Computed values

[B3LYP-D4/C-PCM] second transition state in the aqueous cleavage of the Si-Si bond of Si(OH)-Si at a corner of a ten-atom cage cut from silicon and capped with H, as on a (111) face (a cluster model of silicon) by OH⁻, 3 further explicit waters, etchant at 1 mol/L, direct path with no adduct; at this point: H transfer: interatomic distance r(Si-Si) for the bond to the departing group = 4.151 Å, imaginary frequency magnitude = 959 cm^-1
[ωB97X-D3(BJ)] gas-phase silyl group transfer between SiH2I2 and SiH4 producing SiH3SiH2I and HI: Si-Si distance (new bond in the first product) = 2.32 Å, Si-Si Mayer bond order (new bond in the first product) = 0.94, Hirshfeld (stockholder) charge on the silicon atom at the site of reaction in the first product = 0.19 e, H–I internuclear separation for the new bond in the second-listed product = 1.61 Å, H–I Mayer bond order in the second product (new bond) = 0.99
[ωB97X-D3(BJ)] gaseous Si(SiH3)3, name: tris(silyl)silicon: Si-Si distance (center to ligand) = 2.310 Å, Si-Si-Si angle (at the central atom) = 115 degrees
[B3LYP-D4/C-PCM] water-solvated SiH2(OH)-SiH(SiH3)2, reactant, before attack at the bond written as a dash: interatomic distance r(Si-Si) for the bond to the departing group = 2.350 Å
[ωB97X-D3(BJ)] intermediate in the gas-phase oxidative addition of Si2H6 to Co(CO)2(NO) to give Co(SiH3)2(CO)2(NO), total spin 0, having both the existing and the new bonds (remark: spin-contaminated): Si···Si separation for the bond broken by the reaction = 2.76 Å, MBO of the breaking Si–Si bond = 0.32, Co–Si bond length (shorter bond formed by the reaction) = 2.31 Å, Mayer bond order (MBO) of the shorter Co–Si bond made in the reaction = 0.66, r(Co–Si) for the longer of the bonds formed in the reaction = 2.32 Å, Co–Si bond order (Mayer) for the longer of the bonds formed in the reaction = 0.67
[B3LYP-D4/C-PCM] first transition state in the aqueous cleavage of the Si-Si bond of Si(GeH3)(SiH3)(OH)-SiH3 (a cluster model of SiGe) by OH⁻, 3 further explicit waters, etchant at 1 mol/L, associative path; at this point: Si-O forms: interatomic distance r(Si-Si) for the bond to the departing group = 2.343 Å, imaginary frequency magnitude = 112 cm^-1, Si-O distance (forming bond) = 2.419 Å, ∠(incoming group···central atom–leaving group) = 80 °
[B3LYP-D4/C-PCM] second transition state in the aqueous cleavage of the Si-Si bond of SiH(OH)-SiH2 in the ring SiH(OH)(SiH2)4 (a cluster model of amorphous silicon) by HF, 3 further explicit waters, etchant at 1 mol/L, associative path; at this point: Si-Si breaks: interatomic distance r(Si-Si) for the bond to the departing group = 3.467 Å, imaginary frequency magnitude = 56 cm^-1
[ωB97X-D3(BJ)] the gas-phase silylation SiHCl3 + SiHCl3 → SiHCl2SiCl3 + HCl: Si-Si distance (new bond in the first product) = 2.31 Å, Si-Si Mayer bond order (new bond in the first product) = 0.90, Hirshfeld (stockholder) charge on the silicon atom at the site of reaction in the first product = 0.25 e, H–Cl internuclear separation for the new bond in the second-listed product = 1.28 Å, H–Cl Mayer bond order in the second product (new bond) = 0.99
[B3LYP-D4/C-PCM] the second transition state in the aqueous cleavage of the Si-Si bond of Si(OH)-Si across the dimer of a nine-atom cage cut from Si(100) and capped with H (a cluster model of silicon) by OH⁻, 3 further explicit waters, etchant at 1 mol/L, direct path with no adduct; at this point: H transfer: interatomic distance r(Si-Si) for the bond to the departing group = 3.991 Å, imaginary frequency magnitude = 1277 cm^-1
[B3LYP-D4/C-PCM] first transition state in the aqueous cleavage of the Si-Si bond of Si(OH)3-SiH3 (a cluster model of silicon) by HF, 1 further explicit water, etchant at 1 mol/L, associative path; at this point: Si-F forms and 2 H transfers: interatomic distance r(Si-Si) for the bond to the departing group = 2.338 Å, imaginary frequency magnitude = 158 cm^-1, Si-F distance (forming bond) = 1.982 Å, ∠(incoming group···central atom–leaving group) = 81 °
[B3LYP-D4/C-PCM] second intermediate in the aqueous cleavage of the Si-Si bond of Si(OH)3-SiH2OH (a cluster model of silicon) by HF, 3 further explicit waters, etchant at 1 mol/L, associative path; at this point: with the bond broken and a new group on the center: interatomic distance r(Si-Si) for the bond to the departing group = 4.065 Å, new-bond length d(Si–F) = 1.612 Å, ∠(new bond, bond to LG) = 153 °
[B3LYP-D4/C-PCM] first transition state in the aqueous oxidation of the Si-Si bond of Si(SiH3)F2-SiH3 (a cluster model of silicon) by H2O2 with NH3, 3 further explicit waters, etchant at 1 mol/L, its parts already together, multistep oxidation; at this point: Si-O forms and H transfer: interatomic distance r(Si-Si) for the bond to the departing group = 2.344 Å, imaginary frequency magnitude = 141 cm^-1, Si-O distance (forming bond) = 2.301 Å, ∠(incoming group···central atom–leaving group) = 82 °
[B3LYP-D4/C-PCM] intermediate in the aqueous cleavage of the Si-Si bond of SiH2(SiH3)-SiH3 (a cluster model of silicon) by HF with acetic acid, 3 further explicit waters, etchant at 1 mol/L, its parts already together, associative path; at this point: adduct: interatomic distance r(Si-Si) for the bond to the departing group = 2.456 Å, new-bond length d(Si–F) = 1.931 Å, ∠(new bond, bond to LG) = 177 °
[B3LYP-D4/C-PCM] the second transition state in the aqueous oxidation of the Si-Si bond of Si(AsH2)(SiH3)(OH)-SiH3 (a cluster model of silicon with arsenic) by peracetic acid, 3 further explicit waters, etchant at 1 mol/L, multistep oxidation; at this point: Si-O forms, Si-Si breaks and O-O breaks: interatomic distance r(Si-Si) for the bond to the departing group = 2.414 Å, imaginary frequency magnitude = 418 cm^-1
[B3LYP-D4/C-PCM] first transition state in the aqueous oxidation of the Si-Si bond of SiH2(OH)-SiH2SiH3 (a cluster model of silicon) by HO2⁻, 3 further explicit waters, etchant at 1 mol/L, multistep oxidation; at this point: Si-O forms: interatomic distance r(Si-Si) for the bond to the departing group = 2.343 Å, imaginary frequency magnitude = 61 cm^-1, Si-O distance (forming bond) = 2.429 Å, ∠(incoming group···central atom–leaving group) = 77 °
[B3LYP-D4/C-PCM] first intermediate in the aqueous cleavage of the Si-Si bond of SiH2(OH)-SiH2F (a cluster model of silicon) by OH⁻, 3 further explicit waters, etchant at 1 mol/L, associative path; at this point: adduct: interatomic distance r(Si-Si) for the bond to the departing group = 2.286 Å
[B3LYP-D4/C-PCM] the second transition state in the aqueous cleavage of the Si-Si bond of SiH(SiH3)2-SiH3 (a cluster model of silicon) by HF with H3O⁺, 3 further explicit waters, etchant at 1 mol/L, its parts already together, associative path; at this point: Si-Si breaks and H transfer: interatomic distance r(Si-Si) for the bond to the departing group = 3.265 Å, imaginary frequency magnitude = 187 cm^-1
[ωB97X-D3(BJ)] transition state of the gas-phase oxidative addition Ru(tmm)(CO)2 + Si2H6 → Ru(SiH3)2(tmm)(CO)2, singlet path; tmm: trimethylenemethane: d(Si–Si) of the breaking bond = 2.36 Å, Si-Si Mayer bond order (breaking bond) = 0.86, Ru-Si distance (shorter forming bond) = 2.83 Å, Ru-Si Mayer bond order (shorter forming bond) = 0.25, Ru-Si distance (longer forming bond) = 3.04 Å, Ru-Si Mayer bond order (longer forming bond) = 0.16
[B3LYP-D4/C-PCM] first transition state in the aqueous oxidation of the Si-Si bond of Si(OH)3-SiH3 (a cluster model of silicon) by HO2⁻, no further explicit waters, etchant at 1 mol/L, multistep oxidation; at this point: Si-O forms and H transfer: interatomic distance r(Si-Si) for the bond to the departing group = 2.331 Å, imaginary frequency magnitude = 50 cm^-1, Si-O distance (forming bond) = 2.667 Å, ∠(incoming group···central atom–leaving group) = 71 °
[B3LYP-D4/C-PCM] the second transition state in the aqueous cleavage of the Si-Si bond of SiH2(OH)-SiH3 (a cluster model of silicon) by HF, 3 further explicit waters, etchant at 1 mol/L, associative path; at this point: Si-Si breaks: interatomic distance r(Si-Si) for the bond to the departing group = 3.503 Å, imaginary frequency magnitude = 48 cm^-1
[B3LYP-D4/C-PCM] first intermediate in the aqueous cleavage of the Si-Si bond of Si(SiH3)2(OH)-SiH3 (a cluster model of silicon) by water, 4 further explicit waters, in pure water, associative path; at this point: adduct: interatomic distance r(Si-Si) for the bond to the departing group = 2.360 Å
[B3LYP-D4/C-PCM] second transition state in the aqueous oxidation of the Si-Si bond of Si(OH)3-SiH3 (a cluster model of silicon) by peracetic acid, 3 further explicit waters, etchant at 1 mol/L, multistep oxidation; at this point: Si-O forms, Si-Si breaks and O-O breaks: interatomic distance r(Si-Si) for the bond to the departing group = 2.427 Å, imaginary frequency magnitude = 376 cm^-1
[B3LYP-D4/C-PCM] transition state in the aqueous cleavage of the Si-Si bond of SiH2(SiH3)-SiH3 (a cluster model of silicon) by acid hydrolysis with H3O⁺, 3 further explicit waters, etchant at 1 mol/L, direct path with no adduct; at this point: Si-O forms, Si-Si breaks and 2 H transfers: interatomic distance r(Si-Si) for the bond to the departing group = 2.982 Å, imaginary frequency magnitude = 908 cm^-1, Si-O distance (forming bond) = 1.842 Å, ∠(incoming group···central atom–leaving group) = 169 °
[B3LYP-D4/C-PCM] first intermediate in the aqueous cleavage of the Si-Si bond of SiH(NH2)2-SiH3 (a cluster model of silicon-rich nitride) by HF2⁻, 3 further explicit waters, etchant at 1 mol/L, associative path; at this point: adduct: interatomic distance r(Si-Si) for the bond to the departing group = 2.359 Å, new-bond length d(Si–F) = 1.741 Å, ∠(new bond, bond to LG) = 91 °
[B3LYP-D4/C-PCM] the second intermediate in the aqueous cleavage of the Si-Si bond of Si(SiH3)(NH2)(OH)-SiH3 (a cluster model of silicon with nitrogen) by OH⁻, 3 further explicit waters, etchant at 1 mol/L, associative path; at this point: with the bond broken and a new group on the center: interatomic distance r(Si-Si) for the bond to the departing group = 4.170 Å
[B3LYP-D4/C-PCM] second transition state in the aqueous cleavage of the Si-Si bond of SiH2(OH)-SiH2SiH3 (a cluster model of silicon) by OH⁻, 3 further explicit waters, etchant at 1 mol/L, associative path; at this point: Si-Si breaks: interatomic distance r(Si-Si) for the bond to the departing group = 2.897 Å, imaginary frequency magnitude = 73 cm^-1
[B3LYP-D4/C-PCM] the third transition state in the aqueous cleavage of the Si-Si bond of Si(SiH3)F2-SiH3 (a cluster model of silicon) by OH⁻, 3 further explicit waters, etchant at 1 mol/L, associative path; at this point: 2 H transfers: interatomic distance r(Si-Si) for the bond to the departing group = 4.150 Å, imaginary frequency magnitude = 1185 cm^-1
[B3LYP-D4/C-PCM] intermediate in the aqueous oxidation of the Si-Si bond of SiH2(OH)-Si(SiH3)3 (a cluster model of silicon) by HO2⁻, 3 further explicit waters, etchant at 1 mol/L, multistep oxidation; at this point: adduct: interatomic distance r(Si-Si) for the bond to the departing group = 2.386 Å
[B3LYP-D4/C-PCM] second transition state in the aqueous cleavage of the Si-Si bond of Si(SiH3)2(OH)-SiH3 (a cluster model of silicon) by HO2⁻ (keeping its O-O bond), 3 further explicit waters, etchant at 1 mol/L, associative path; at this point: Si-Si breaks: interatomic distance r(Si-Si) for the bond to the departing group = 3.728 Å, imaginary frequency magnitude = 37 cm^-1
[B3LYP-D4/C-PCM] the second intermediate in the aqueous cleavage of the Si-Si bond of Si(OSiH3)(SiH3)(OH)-SiH3 (a cluster model of silicon with oxygen) by OH⁻, 3 further explicit waters, etchant at 1 mol/L, associative path; at this point: with the bond broken and a new group on the center: interatomic distance r(Si-Si) for the bond to the departing group = 4.233 Å
[B3LYP-D4/C-PCM] third transition state in the aqueous cleavage of the Si-Si bond of SiH(SiH3)2-SiH3 (a cluster model of silicon) by OH⁻ with N(CH3)4⁺, 3 further explicit waters, etchant at 1 mol/L, its parts already together, associative path; at this point: H transfer: interatomic distance r(Si-Si) for the bond to the departing group = 4.040 Å, imaginary frequency magnitude = 867 cm^-1
[B3LYP-D4/C-PCM] second transition state in the aqueous cleavage of the Si-Si bond of SiH2(OH)-SiH2BH3⁻ (a cluster model of boron-doped silicon) by HF, 3 further explicit waters, etchant at 1 mol/L, associative path; at this point: Si-Si breaks and H transfer: interatomic distance r(Si-Si) for the bond to the departing group = 2.937 Å, imaginary frequency magnitude = 419 cm^-1